Relaxed structures from a DFT study of Sc on Si's site at the threading edge (a-type) dislocation in SiC (P63mc)

They can include metastable forms and reference structures, such as a clean host or a free molecule. Learned potentials proposed many of the starting structures, and made any amorphous part.

The defect in the dipole's cell (C240ScSi239, charge -1), relaxed in r2SCAN:
480
Lattice="13.9724 -16.1839 0.0157 16.7774 16.1839 -0.0009 0 0 10.0766" pbc="T T T"
Si 19.756 -5.748 0.012
Si 3.01 -3.27 0.006
Si 8.909 -3.332 0.009
Si 11.86 -3.199 0.008
Si 9.954 -0.525 0.008
Si 12.972 -0.445 0.006
Si 16.038 -0.38 0.014
Si 26.492 -0.405 0.014
Si 23.337 -0.292 0.027
Si 4.046 2.109 0.009
Si 7.648 2.096 0.022
Si 10.849 2.241 0.003
Si 9.008 4.91 0.001
Si 21.189 5.204 0.012
Si 19.65 7.724 0.005
Si 16.809 13.046 0.001
Si 13.74 13.08 -0.002
Si 4.811 -0.772 0.076
Si 7.118 -0.804 0.112
Si 19.187 -0.27 0.092
C 14.84 -13.966 1.899
C 10.424 -11.253 1.888
C 13.493 -11.276 1.897
C 16.626 -11.313 1.907
C 9 -8.592 1.883
C 12.038 -8.607 1.892
C 15.117 -8.592 1.9
C 18.234 -8.57 1.907
C 21.332 -8.547 1.91
C 7.488 -6.006 1.876
C 10.508 -5.964 1.887
C 13.534 -5.907 1.895
C 16.622 -5.851 1.899
C 22.899 -5.765 1.908
C 19.763 -5.736 1.912
C 5.961 -3.47 1.851
C 8.914 -3.368 1.884
C 3.025 -3.261 1.888
C 11.859 -3.227 1.896
C 14.894 -3.169 1.898
C 18.028 -3.067 1.903
C 24.609 -3.081 1.909
C 21.382 -2.952 1.898
C 7.306 -0.765 1.935
C 4.681 -0.678 1.927
C 1.836 -0.492 1.876
C 10.039 -0.548 1.887
C 12.976 -0.458 1.892
C 15.988 -0.393 1.904
C 26.521 -0.414 1.903
C 29.587 -0.443 1.899
C 23.413 -0.314 1.908
C 18.981 -0.161 1.898
C 4.1 2.099 1.896
C 7.499 2.055 1.903
C 10.77 2.211 1.894
C 13.873 2.299 1.882
C 25.481 2.303 1.88
C 28.508 2.25 1.892
C 16.834 2.403 1.857
C 22.599 2.51 1.853
C 19.695 2.595 1.866
C 5.817 4.813 1.893
C 8.974 4.882 1.901
C 12.098 4.973 1.891
C 15.151 5.042 1.88
C 24.195 5.035 1.874
C 18.134 5.134 1.862
C 21.186 5.153 1.867
C 10.468 7.668 1.893
C 13.559 7.701 1.887
C 16.604 7.73 1.881
C 19.648 7.699 1.883
C 22.726 7.655 1.877
C 21.202 10.22 1.876
C 18.176 10.336 1.884
C 12.053 10.387 1.89
C 15.133 10.384 1.886
C 16.817 13.035 1.888
C 13.76 13.065 1.889
Si 13.203 -14.86 2.527
Si 11.914 -12.163 2.525
Si 15.014 -12.184 2.523
Si 10.498 -9.494 2.524
Si 13.564 -9.496 2.526
Si 16.67 -9.495 2.526
Si 19.789 -9.512 2.526
Si 9.003 -6.859 2.523
Si 5.95 -6.816 2.523
Si 12.033 -6.84 2.524
Si 15.098 -6.789 2.525
Si 18.217 -6.716 2.528
Si 21.328 -6.685 2.533
Si 7.459 -4.293 2.516
Si 4.452 -4.247 2.516
Si 10.428 -4.214 2.522
Si 13.419 -4.119 2.524
Si 16.518 -4.039 2.526
Si 26.134 -4.006 2.536
Si 19.727 -3.855 2.542
Si 5.983 -1.769 2.511
Si 8.736 -1.625 2.521
Si 3.193 -1.501 2.534
Si 11.579 -1.44 2.521
Si 14.571 -1.376 2.518
Si 17.689 -1.267 2.519
Si 24.891 -1.303 2.547
Si 27.994 -1.344 2.533
Si 5.702 0.983 2.472
Si 9.282 1.171 2.505
Si 2.365 1.256 2.506
Si 12.438 1.319 2.513
Si 15.472 1.392 2.518
Si 23.91 1.448 2.537
Si 26.913 1.357 2.527
Si 18.366 1.497 2.471
Si 4.206 3.915 2.501
Si 7.418 3.893 2.501
Si 10.591 4.016 2.51
Si 13.681 4.09 2.512
Si 25.641 4.071 2.52
Si 16.699 4.163 2.505
Si 22.651 4.236 2.521
Si 19.666 4.332 2.511
Si 8.928 6.719 2.516
Si 12.034 6.776 2.517
Si 15.099 6.814 2.516
Si 24.232 6.765 2.52
Si 18.12 6.854 2.527
Si 21.182 6.854 2.531
Si 19.665 9.419 2.523
Si 10.48 9.488 2.519
Si 13.584 9.486 2.518
Si 16.635 9.48 2.52
Si 18.268 12.083 2.522
Si 15.253 12.153 2.52
Si 17.06 14.807 2.517
Si 22.964 -3.938 2.551
Si 21.118 1.786 2.608
Si 21.848 -1.239 2.665
C 5.963 -1.856 4.328
C 18.133 1.411 4.304
C 21.239 1.405 4.292
C 19.658 4.481 4.311
C 13.257 -14.864 4.426
C 11.938 -12.17 4.42
C 15.033 -12.188 4.424
C 10.508 -9.502 4.415
C 13.573 -9.503 4.421
C 16.675 -9.498 4.428
C 19.791 -9.528 4.435
C 9.006 -6.871 4.406
C 12.032 -6.852 4.416
C 5.954 -6.812 4.402
C 15.092 -6.8 4.425
C 18.218 -6.726 4.435
C 21.33 -6.704 4.439
C 4.447 -4.271 4.388
C 7.463 -4.319 4.392
C 10.424 -4.241 4.405
C 13.397 -4.136 4.419
C 16.494 -4.06 4.431
C 26.162 -4.018 4.436
C 19.74 -3.859 4.446
C 8.763 -1.701 4.401
C 3.238 -1.521 4.409
C 11.536 -1.469 4.416
C 14.516 -1.401 4.415
C 17.616 -1.361 4.409
C 28.057 -1.355 4.427
C 21.968 -1.319 4.411
C 24.974 -1.31 4.431
C 5.647 1.061 4.416
C 9.252 1.173 4.423
C 2.405 1.261 4.416
C 12.369 1.306 4.419
C 26.977 1.347 4.42
C 15.372 1.387 4.42
C 23.996 1.419 4.414
C 4.209 3.923 4.411
C 7.408 3.864 4.415
C 10.575 4.004 4.415
C 13.655 4.078 4.413
C 25.661 4.061 4.414
C 16.673 4.166 4.403
C 22.656 4.202 4.399
C 8.922 6.702 4.419
C 12.03 6.762 4.417
C 15.09 6.81 4.411
C 24.237 6.758 4.406
C 18.097 6.88 4.409
C 21.201 6.879 4.407
C 19.664 9.416 4.4
C 10.492 9.464 4.423
C 13.594 9.479 4.415
C 16.638 9.486 4.407
C 15.28 12.147 4.411
C 18.287 12.077 4.402
C 17.115 14.794 4.412
C 22.989 -3.994 4.458
Si 14.871 -13.972 5.047
Si 10.435 -11.263 5.044
Si 13.505 -11.285 5.044
Si 16.631 -11.317 5.04
Si 8.999 -8.606 5.043
Si 12.04 -8.617 5.043
Si 15.116 -8.599 5.044
Si 18.235 -8.578 5.046
Si 21.333 -8.559 5.048
Si 7.486 -6.022 5.043
Si 10.502 -5.982 5.044
Si 13.524 -5.918 5.044
Si 16.611 -5.861 5.046
Si 19.768 -5.747 5.046
Si 5.958 -3.516 5.046
Si 8.905 -3.421 5.049
Si 3.049 -3.276 5.035
Si 11.831 -3.243 5.042
Si 14.863 -3.179 5.043
Si 4.795 -0.695 5.002
Si 12.909 -0.47 5.046
Si 15.906 -0.377 5.035
Si 26.59 -0.423 5.046
Si 23.474 -0.346 5.024
Si 7.491 2.012 5.039
Si 4.101 2.112 5.022
Si 10.743 2.205 5.039
Si 28.546 2.239 5.047
Si 13.82 2.29 5.043
Si 25.522 2.289 5.048
Si 16.785 2.405 5.044
Si 22.578 2.421 5.01
Sc 19.729 2.525 5.022
Si 5.816 4.801 5.031
Si 8.967 4.86 5.028
Si 12.09 4.961 5.034
Si 15.142 5.034 5.034
Si 24.188 5.014 5.039
Si 18.146 5.134 5.026
Si 21.173 5.144 5.019
Si 10.473 7.651 5.035
Si 13.561 7.692 5.036
Si 16.599 7.735 5.04
Si 19.649 7.691 5.037
Si 22.73 7.656 5.043
Si 21.2 10.206 5.04
Si 18.186 10.33 5.036
Si 12.067 10.378 5.038
Si 15.147 10.381 5.038
Si 16.849 13.026 5.037
Si 13.795 13.06 5.036
Si 22.917 -5.792 5.056
Si 18.013 -3.098 5.051
Si 24.64 -3.086 5.051
Si 21.444 -2.958 5.067
Si 7.279 -1.025 5.099
Si 9.97 -0.563 5.063
Si 1.913 -0.501 5.057
Si 29.651 -0.452 5.054
Si 18.721 -0.095 5.075
C 14.861 -13.967 6.941
C 13.5 -11.273 6.934
C 16.624 -11.31 6.936
C 10.436 -11.248 6.929
C 9.006 -8.578 6.923
C 12.04 -8.598 6.93
C 15.116 -8.59 6.937
C 18.234 -8.582 6.944
C 21.333 -8.557 6.948
C 7.489 -5.995 6.917
C 10.499 -5.947 6.925
C 13.526 -5.899 6.934
C 16.617 -5.855 6.943
C 19.756 -5.753 6.947
C 5.957 -3.496 6.907
C 3.042 -3.275 6.905
C 8.877 -3.349 6.915
C 11.823 -3.219 6.927
C 14.87 -3.166 6.934
C 18.012 -3.084 6.946
C 24.597 -3.069 6.95
C 5.135 -0.782 6.876
C 6.776 -0.807 6.889
C 2.035 -0.507 6.939
C 9.812 -0.549 6.94
C 12.877 -0.465 6.932
C 15.919 -0.406 6.922
C 26.596 -0.419 6.938
C 29.675 -0.449 6.942
C 18.944 -0.308 6.897
C 23.545 -0.34 6.913
C 4.103 2.114 6.926
C 7.582 2.088 6.937
C 10.791 2.228 6.935
C 28.536 2.247 6.936
C 13.866 2.298 6.933
C 25.514 2.3 6.932
C 16.862 2.374 6.929
C 22.611 2.54 6.883
C 5.827 4.793 6.932
C 8.992 4.897 6.924
C 12.106 4.984 6.927
C 15.159 5.04 6.921
C 18.154 5.124 6.914
C 24.202 5.055 6.916
C 21.177 5.171 6.901
C 10.469 7.676 6.931
C 13.563 7.708 6.927
C 16.606 7.738 6.922
C 19.646 7.716 6.913
C 22.727 7.677 6.917
C 21.198 10.227 6.913
C 18.181 10.343 6.917
C 12.053 10.396 6.932
C 15.142 10.391 6.925
C 16.846 13.037 6.92
C 13.776 13.069 6.926
C 22.884 -5.752 6.957
C 21.319 -2.896 6.967
C 19.735 2.567 7.121
Si 4.582 -2.491 7.546
Si 22.318 0.843 7.545
Si 24.113 3.319 7.547
Si 13.349 -13.051 7.567
Si 16.516 -13.112 7.569
Si 11.985 -10.371 7.564
Si 15.078 -10.392 7.565
Si 18.226 -10.435 7.566
Si 8.958 -10.316 7.562
Si 7.49 -7.711 7.564
Si 10.522 -7.704 7.564
Si 13.568 -7.691 7.564
Si 16.662 -7.674 7.566
Si 19.778 -7.617 7.567
Si 5.959 -5.181 7.564
Si 8.967 -5.095 7.568
Si 11.973 -5.005 7.563
Si 15.03 -4.965 7.563
Si 18.141 -4.894 7.567
Si 24.486 -4.867 7.57
Si 21.316 -4.784 7.574
Si 7.347 -2.546 7.569
Si 10.254 -2.33 7.564
Si 13.266 -2.255 7.561
Si 16.343 -2.196 7.559
Si 26.249 -2.191 7.568
Si 19.522 -2.075 7.554
Si 23.071 -2.082 7.569
Si 3.756 0.34 7.566
Si 8.093 0.337 7.586
Si 0.556 0.445 7.56
Si 11.239 0.453 7.569
Si 14.301 0.518 7.565
Si 25.145 0.533 7.564
Si 28.201 0.479 7.57
Si 17.299 0.613 7.575
Si 20.109 0.89 7.612
Si 5.836 2.924 7.569
Si 9.123 3.09 7.558
Si 12.276 3.194 7.562
Si 27.064 3.171 7.567
Si 15.315 3.264 7.56
Si 18.245 3.399 7.597
Si 21.189 3.478 7.589
Si 7.387 5.77 7.554
Si 10.519 5.859 7.555
Si 13.612 5.921 7.556
Si 16.64 5.982 7.553
Si 19.656 5.994 7.557
Si 22.709 5.957 7.555
Si 21.188 8.512 7.559
Si 8.905 8.589 7.558
Si 12.018 8.597 7.556
Si 15.093 8.619 7.559
Si 18.141 8.597 7.557
Si 19.728 11.162 7.557
Si 13.63 11.29 7.556
Si 16.702 11.267 7.556
Si 18.423 13.904 7.555
Si 15.377 13.962 7.554
C 8.952 -10.306 9.444
C 7.495 -7.692 9.443
C 5.964 -5.149 9.435
C 8.985 -5.076 9.449
C 4.525 -2.476 9.43
C 7.404 -2.504 9.435
C 3.567 0.368 9.435
C 8.29 0.375 9.442
C 17.453 0.617 9.448
C 22.048 0.861 9.447
C 15.351 3.283 9.439
C 24.097 3.329 9.422
C 13.62 5.934 9.45
C 16.643 5.994 9.436
C 19.659 6.018 9.437
C 22.722 5.984 9.431
C 21.194 8.528 9.441
C 15.088 8.629 9.45
C 18.136 8.608 9.445
C 19.715 11.17 9.446
C 16.685 11.278 9.45
C 18.373 13.916 9.447
C 15.33 13.97 9.45
C 14.433 -15.725 9.46
C 16.488 -13.103 9.472
C 13.315 -13.04 9.462
C 11.974 -10.361 9.457
C 15.069 -10.384 9.466
C 18.226 -10.436 9.473
C 10.525 -7.694 9.451
C 13.57 -7.68 9.461
C 16.666 -7.668 9.468
C 19.775 -7.609 9.474
C 22.875 -7.591 9.476
C 11.989 -4.987 9.458
C 15.047 -4.952 9.462
C 18.152 -4.882 9.469
C 24.472 -4.86 9.472
C 21.315 -4.787 9.479
C 10.304 -2.305 9.453
C 13.316 -2.239 9.458
C 16.394 -2.182 9.463
C 26.203 -2.186 9.469
C 19.583 -2.069 9.479
C 23.021 -2.087 9.476
C 11.348 0.475 9.45
C 14.396 0.533 9.455
C 25.027 0.548 9.463
C 28.122 0.489 9.463
C 20.428 0.872 9.489
C 5.84 2.883 9.466
C 9.155 3.107 9.465
C 12.313 3.211 9.457
C 27.032 3.185 9.453
C 18.27 3.414 9.461
C 21.212 3.539 9.452
C 7.387 5.771 9.461
C 10.527 5.87 9.459
C 12.014 8.606 9.455
C 13.611 11.298 9.452
Si 14.81 -13.963 10.086
Si 13.479 -11.266 10.084
Si 16.608 -11.305 10.086
Si 10.414 -11.239 10.081
Si 8.997 -8.572 10.081
Si 12.035 -8.59 10.082
Si 15.112 -8.582 10.083
Si 18.233 -8.576 10.085
Si 21.332 -8.547 10.088
Si 7.488 -5.974 10.082
Si 10.508 -5.939 10.082
Si 13.537 -5.886 10.082
Si 16.628 -5.84 10.082
Si 22.882 -5.743 10.087
Si 5.957 -3.434 10.065
Si 14.909 -3.144 10.082
Si 18.048 -3.053 10.082
Si 24.567 -3.052 10.089
Si 21.319 -2.917 10.076
Si 1.903 -0.497 10.069
Si 29.59 -0.44 10.089
Si 13.933 2.311 10.075
Si 25.455 2.314 10.077
Si 28.483 2.255 10.084
Si 16.919 2.39 10.072
Si 22.571 2.541 10.074
Si 19.808 2.572 10.069
Si 5.828 4.792 10.07
Si 12.127 4.997 10.076
Si 15.181 5.051 10.071
Si 18.169 5.137 10.079
Si 24.183 5.054 10.073
Si 10.474 7.686 10.074
Si 13.567 7.716 10.074
Si 16.613 7.737 10.076
Si 22.729 7.684 10.078
Si 21.202 10.245 10.079
Si 18.171 10.345 10.079
Si 12.042 10.407 10.074
Si 15.13 10.397 10.076

The defect in the dipole's cell (C240ScSi239, charge -1), relaxed in r2SCAN:
480
Lattice="13.9724 -16.1839 0.0157 16.7774 16.1839 -0.0009 0 0 10.0766" pbc="T T T"
Si 3.012 -3.267 0.007
Si 8.908 -3.338 0.008
Si 11.857 -3.204 0.007
Si 9.951 -0.532 0.008
Si 16.023 -0.385 0.008
Si 26.494 -0.402 0.013
Si 23.334 -0.293 0.02
Si 4.046 2.113 0.008
Si 7.644 2.094 0.021
Si 10.845 2.234 0.004
Si 21.182 5.195 0.007
Si 13.568 7.714 0.035
Si 16.613 7.737 0.035
Si 15.135 10.397 0.036
Si 4.815 -0.769 0.075
Si 7.122 -0.808 0.113
Si 19.166 -0.25 0.072
C 19.713 2.6 1.843
C 14.839 -13.96 1.898
C 10.425 -11.251 1.889
C 13.493 -11.272 1.897
C 16.624 -11.307 1.906
C 9 -8.595 1.883
C 12.038 -8.607 1.892
C 15.116 -8.586 1.899
C 18.231 -8.563 1.906
C 21.325 -8.543 1.909
C 7.485 -6.012 1.877
C 10.508 -5.969 1.886
C 13.533 -5.907 1.894
C 16.621 -5.842 1.898
C 22.9 -5.763 1.907
C 19.762 -5.726 1.911
C 5.963 -3.469 1.851
C 8.915 -3.379 1.883
C 3.029 -3.257 1.889
C 11.858 -3.231 1.896
C 14.891 -3.168 1.897
C 18.027 -3.052 1.902
C 24.614 -3.08 1.909
C 21.387 -2.948 1.895
C 7.319 -0.774 1.933
C 4.688 -0.672 1.927
C 10.041 -0.558 1.886
C 1.842 -0.484 1.875
C 12.973 -0.463 1.89
C 15.981 -0.395 1.895
C 26.525 -0.406 1.901
C 29.591 -0.436 1.897
C 23.423 -0.312 1.903
C 18.965 -0.127 1.891
C 4.095 2.107 1.895
C 7.489 2.051 1.902
C 10.764 2.2 1.894
C 13.876 2.293 1.884
C 25.482 2.306 1.883
C 28.509 2.255 1.892
C 16.849 2.401 1.865
C 22.59 2.487 1.856
C 5.812 4.817 1.892
C 8.968 4.878 1.9
C 12.092 4.958 1.887
C 15.152 5.038 1.882
C 24.194 5.029 1.876
C 18.15 5.114 1.869
C 21.181 5.136 1.88
C 22.727 7.648 1.878
C 10.457 7.665 1.888
C 13.538 7.683 1.924
C 16.626 7.714 1.917
C 19.658 7.695 1.876
C 21.203 10.219 1.876
C 18.179 10.336 1.884
C 12.058 10.384 1.89
C 15.139 10.407 1.922
C 16.826 13.046 1.883
C 13.762 13.075 1.884
Si 13.205 -14.856 2.526
Si 11.916 -12.16 2.525
Si 15.014 -12.18 2.523
Si 10.499 -9.493 2.524
Si 13.565 -9.493 2.525
Si 16.669 -9.489 2.525
Si 19.785 -9.508 2.525
Si 9.001 -6.861 2.523
Si 5.947 -6.82 2.523
Si 12.033 -6.841 2.524
Si 15.098 -6.784 2.524
Si 18.217 -6.71 2.526
Si 21.329 -6.681 2.532
Si 7.457 -4.298 2.515
Si 4.452 -4.247 2.516
Si 10.428 -4.221 2.521
Si 13.417 -4.121 2.523
Si 16.516 -4.031 2.523
Si 26.144 -4.01 2.536
Si 22.974 -3.942 2.549
Si 19.728 -3.846 2.54
Si 5.989 -1.766 2.511
Si 8.74 -1.638 2.519
Si 3.197 -1.497 2.534
Si 11.577 -1.445 2.52
Si 14.563 -1.377 2.513
Si 24.905 -1.305 2.545
Si 27.999 -1.34 2.532
Si 17.68 -1.25 2.5
Si 5.686 0.996 2.474
Si 9.272 1.158 2.504
Si 2.364 1.262 2.505
Si 12.436 1.314 2.512
Si 15.472 1.39 2.507
Si 23.922 1.446 2.535
Si 26.918 1.361 2.528
Si 18.394 1.534 2.481
Si 4.203 3.921 2.501
Si 7.412 3.892 2.499
Si 10.585 4.007 2.509
Si 13.678 4.089 2.513
Si 25.645 4.072 2.523
Si 16.694 4.167 2.51
Si 22.658 4.23 2.529
Si 19.667 4.303 2.525
Si 8.922 6.718 2.515
Si 12.016 6.761 2.52
Si 15.098 6.812 2.532
Si 18.138 6.843 2.525
Si 21.183 6.85 2.523
Si 24.233 6.764 2.523
Si 19.664 9.417 2.522
Si 10.486 9.485 2.519
Si 13.591 9.482 2.534
Si 16.64 9.478 2.533
Si 18.269 12.084 2.522
Si 15.261 12.172 2.522
Si 17.066 14.813 2.515
Si 21.104 1.825 2.648
Si 21.887 -1.259 2.66
C 5.965 -1.857 4.327
C 13.256 -14.855 4.425
C 11.94 -12.165 4.42
C 15.033 -12.182 4.422
C 10.508 -9.5 4.415
C 13.574 -9.498 4.42
C 16.673 -9.492 4.427
C 19.783 -9.524 4.433
C 9.006 -6.872 4.406
C 12.032 -6.852 4.415
C 5.946 -6.83 4.403
C 15.094 -6.791 4.424
C 18.217 -6.716 4.433
C 21.326 -6.695 4.439
C 4.447 -4.274 4.388
C 7.458 -4.328 4.392
C 10.424 -4.246 4.405
C 13.396 -4.137 4.418
C 16.497 -4.042 4.429
C 26.168 -4.016 4.437
C 19.735 -3.835 4.444
C 8.764 -1.715 4.399
C 3.241 -1.517 4.409
C 11.532 -1.474 4.414
C 14.507 -1.406 4.41
C 17.604 -1.305 4.396
C 21.974 -1.287 4.406
C 24.982 -1.306 4.429
C 28.061 -1.341 4.424
C 5.641 1.066 4.417
C 9.247 1.16 4.422
C 2.405 1.269 4.415
C 12.38 1.3 4.418
C 15.41 1.377 4.412
C 23.975 1.422 4.413
C 26.972 1.356 4.42
C 18.313 1.571 4.394
C 21.129 1.677 4.385
C 4.205 3.928 4.41
C 7.4 3.861 4.413
C 10.564 3.989 4.413
C 13.656 4.07 4.415
C 25.663 4.063 4.416
C 16.675 4.159 4.409
C 22.677 4.218 4.404
C 19.659 4.278 4.401
C 8.907 6.699 4.417
C 11.996 6.736 4.396
C 15.092 6.8 4.421
C 18.143 6.83 4.388
C 21.185 6.838 4.399
C 24.242 6.762 4.406
C 19.666 9.406 4.401
C 10.49 9.465 4.424
C 13.6 9.473 4.431
C 16.65 9.474 4.416
C 18.29 12.078 4.403
C 15.29 12.179 4.392
C 17.123 14.807 4.409
C 22.986 -3.981 4.457
Si 14.871 -13.966 5.046
Si 10.439 -11.26 5.045
Si 13.508 -11.28 5.043
Si 16.63 -11.312 5.039
Si 9.002 -8.602 5.044
Si 12.041 -8.616 5.044
Si 15.117 -8.593 5.043
Si 18.232 -8.574 5.045
Si 21.324 -8.557 5.048
Si 7.48 -6.032 5.043
Si 10.501 -5.984 5.044
Si 13.523 -5.917 5.043
Si 16.613 -5.852 5.045
Si 19.766 -5.738 5.045
Si 5.957 -3.518 5.046
Si 8.903 -3.432 5.049
Si 3.05 -3.275 5.037
Si 11.827 -3.247 5.042
Si 14.858 -3.18 5.042
Si 18.009 -3.07 5.048
Si 4.798 -0.693 5.003
Si 12.898 -0.472 5.047
Si 15.871 -0.379 5.046
Si 26.598 -0.415 5.048
Si 23.493 -0.344 5.028
Si 7.48 2.009 5.038
Si 4.097 2.118 5.022
Si 10.737 2.195 5.039
Si 28.546 2.245 5.047
Si 13.832 2.286 5.042
Si 25.516 2.291 5.048
Si 19.733 2.547 5.038
Si 22.598 2.462 5.031
Si 5.811 4.803 5.03
Si 8.958 4.856 5.026
Si 12.076 4.947 5.037
Si 15.138 5.034 5.045
Si 24.202 5.026 5.044
Si 18.15 5.108 5.046
Si 21.179 5.115 5.032
Si 10.459 7.643 5.037
Si 22.722 7.637 5.041
Si 13.526 7.664 5.033
Si 16.633 7.705 5.037
Si 19.655 7.682 5.042
Si 21.198 10.203 5.042
Si 18.187 10.327 5.045
Si 12.077 10.373 5.046
Si 15.162 10.413 5.035
Si 16.857 13.04 5.039
Si 13.803 13.072 5.038
Si 22.918 -5.788 5.056
Si 24.65 -3.085 5.052
Si 21.446 -2.94 5.064
Si 7.285 -1.035 5.1
Si 9.963 -0.573 5.063
Si 1.919 -0.494 5.056
Si 29.657 -0.444 5.052
Si 18.675 -0.059 5.106
Si 16.795 2.413 5.051
C 14.862 -13.959 6.94
C 13.501 -11.267 6.933
C 16.623 -11.305 6.935
C 10.438 -11.244 6.93
C 9.011 -8.577 6.923
C 12.042 -8.596 6.93
C 15.114 -8.585 6.936
C 18.226 -8.576 6.943
C 21.311 -8.553 6.947
C 7.489 -5.999 6.917
C 10.499 -5.949 6.925
C 13.525 -5.899 6.933
C 16.616 -5.848 6.941
C 19.752 -5.744 6.946
C 5.96 -3.496 6.907
C 8.876 -3.358 6.914
C 3.05 -3.27 6.906
C 11.82 -3.224 6.926
C 14.866 -3.167 6.932
C 18.009 -3.071 6.943
C 24.597 -3.064 6.95
C 5.14 -0.78 6.875
C 6.778 -0.81 6.887
C 9.806 -0.564 6.94
C 2.049 -0.49 6.939
C 12.87 -0.473 6.932
C 15.908 -0.413 6.925
C 26.594 -0.396 6.937
C 29.679 -0.433 6.94
C 18.945 -0.309 6.89
C 23.555 -0.337 6.914
C 4.104 2.12 6.926
C 7.575 2.084 6.936
C 10.779 2.203 6.935
C 13.87 2.285 6.933
C 25.514 2.311 6.933
C 28.538 2.256 6.936
C 16.859 2.366 6.93
C 22.63 2.546 6.896
C 19.744 2.57 6.9
C 5.821 4.795 6.931
C 8.979 4.889 6.922
C 12.078 4.932 6.929
C 15.156 5.031 6.93
C 18.173 5.091 6.921
C 24.208 5.059 6.922
C 21.186 5.171 6.9
C 13.368 7.58 6.859
C 16.764 7.645 6.86
C 10.416 7.673 6.932
C 19.684 7.714 6.916
C 22.738 7.672 6.916
C 21.204 10.229 6.914
C 18.189 10.348 6.922
C 12.059 10.392 6.937
C 15.171 10.609 6.858
C 13.759 13.116 6.925
C 16.877 13.082 6.923
C 22.879 -5.746 6.956
C 21.317 -2.883 6.965
Si 4.586 -2.489 7.547
Si 22.332 0.844 7.536
Si 20.122 0.895 7.546
Si 21.194 3.479 7.548
Si 13.57 5.897 7.547
Si 11.985 8.566 7.546
Si 18.16 8.585 7.549
Si 13.645 11.331 7.547
Si 16.71 11.309 7.547
Si 16.516 -13.107 7.568
Si 13.351 -13.045 7.566
Si 11.987 -10.368 7.564
Si 15.078 -10.388 7.564
Si 18.223 -10.43 7.566
Si 8.963 -10.312 7.565
Si 7.495 -7.713 7.563
Si 10.524 -7.704 7.564
Si 13.567 -7.69 7.563
Si 16.659 -7.67 7.564
Si 19.768 -7.613 7.566
Si 22.854 -7.596 7.572
Si 5.96 -5.18 7.564
Si 8.966 -5.101 7.568
Si 11.971 -5.007 7.562
Si 15.027 -4.966 7.562
Si 18.139 -4.888 7.564
Si 24.495 -4.87 7.57
Si 21.317 -4.78 7.571
Si 7.349 -2.549 7.569
Si 10.249 -2.338 7.564
Si 13.26 -2.259 7.561
Si 16.335 -2.2 7.561
Si 26.245 -2.167 7.567
Si 19.526 -2.077 7.555
Si 23.077 -2.082 7.569
Si 3.76 0.347 7.565
Si 8.091 0.334 7.586
Si 11.227 0.44 7.569
Si 0.562 0.453 7.558
Si 14.287 0.514 7.568
Si 25.151 0.546 7.566
Si 28.205 0.488 7.569
Si 17.278 0.613 7.578
Si 5.832 2.927 7.568
Si 9.115 3.084 7.557
Si 12.26 3.17 7.56
Si 27.067 3.176 7.567
Si 15.31 3.265 7.566
Si 24.124 3.329 7.56
Si 18.258 3.38 7.561
Si 7.379 5.771 7.552
Si 10.507 5.85 7.552
Si 16.659 5.972 7.552
Si 19.662 5.996 7.556
Si 22.715 5.959 7.561
Si 21.205 8.515 7.56
Sc 15.056 8.632 7.556
Si 19.73 11.165 7.558
Si 18.438 13.924 7.555
Si 15.384 13.976 7.551
C 8.952 -10.307 9.447
C 7.495 -7.696 9.443
C 5.966 -5.149 9.436
C 8.984 -5.082 9.449
C 4.53 -2.473 9.43
C 7.407 -2.507 9.434
C 3.574 0.374 9.435
C 8.292 0.373 9.441
C 11.345 0.465 9.449
C 17.443 0.611 9.443
C 20.405 0.894 9.43
C 22.037 0.857 9.429
C 15.357 3.274 9.446
C 24.092 3.329 9.433
C 18.291 3.391 9.425
C 21.198 3.531 9.415
C 16.652 5.985 9.446
C 19.663 6.015 9.437
C 22.718 5.977 9.438
C 21.2 8.528 9.442
C 18.138 8.604 9.448
C 19.719 11.173 9.448
C 18.383 13.925 9.447
C 15.335 13.977 9.448
C 14.437 -15.72 9.459
C 16.488 -13.097 9.471
C 13.315 -13.035 9.462
C 11.974 -10.359 9.457
C 15.068 -10.379 9.465
C 18.223 -10.43 9.472
C 10.525 -7.696 9.452
C 13.568 -7.679 9.46
C 16.663 -7.662 9.466
C 19.77 -7.601 9.473
C 22.867 -7.587 9.475
C 11.987 -4.99 9.457
C 15.044 -4.951 9.461
C 18.15 -4.873 9.467
C 24.473 -4.858 9.472
C 21.313 -4.779 9.477
C 10.302 -2.313 9.452
C 13.313 -2.243 9.457
C 16.387 -2.183 9.462
C 26.202 -2.177 9.469
C 19.578 -2.055 9.48
C 23.022 -2.085 9.475
C 14.39 0.527 9.455
C 28.123 0.494 9.462
C 25.024 0.554 9.464
C 5.837 2.887 9.465
C 9.151 3.104 9.465
C 12.312 3.197 9.456
C 27.03 3.187 9.453
C 7.383 5.774 9.46
C 10.523 5.866 9.457
C 13.617 5.926 9.453
C 12.011 8.6 9.456
C 13.618 11.304 9.454
C 16.688 11.285 9.453
C 15.089 8.626 9.658
Si 14.811 -13.959 10.085
Si 13.48 -11.263 10.083
Si 16.608 -11.3 10.085
Si 10.415 -11.238 10.082
Si 8.997 -8.572 10.082
Si 12.035 -8.59 10.082
Si 15.111 -8.578 10.082
Si 18.231 -8.57 10.084
Si 21.329 -8.542 10.087
Si 7.486 -5.978 10.082
Si 10.506 -5.942 10.082
Si 13.535 -5.887 10.081
Si 16.627 -5.835 10.08
Si 19.756 -5.741 10.087
Si 22.885 -5.741 10.084
Si 5.958 -3.433 10.066
Si 14.902 -3.147 10.08
Si 24.574 -3.053 10.087
Si 18.045 -3.047 10.08
Si 21.323 -2.913 10.073
Si 1.908 -0.492 10.068
Si 12.964 -0.45 10.082
Si 29.594 -0.438 10.087
Si 13.93 2.308 10.075
Si 25.456 2.316 10.08
Si 28.485 2.257 10.083
Si 16.925 2.385 10.066
Si 22.562 2.533 10.063
Si 19.812 2.572 10.059
Si 5.826 4.796 10.069
Si 9.006 4.91 10.076
Si 12.126 4.99 10.073
Si 15.179 5.053 10.07
Si 18.177 5.126 10.071
Si 24.184 5.055 10.077
Si 10.472 7.686 10.071
Si 19.649 7.729 10.077
Si 22.727 7.683 10.08
Si 21.202 10.247 10.08
Si 18.169 10.346 10.074
Si 12.051 10.402 10.068
Si 16.815 13.05 10.075
Si 13.745 13.082 10.072
